[GGA-PBEsol] diamond-cubic Ge [Fd-3m], Pd on Ge's site, neutral (remark: rough, as its electronic state depends on the k-points; the host's gap nearly or wholly closes in this functional; rough, as an atom is too loosely held to be harmonic; the force constants are rough): stretching force constant between palladium and each of its 4 nearest germanium atoms = 7.0 eV/Å²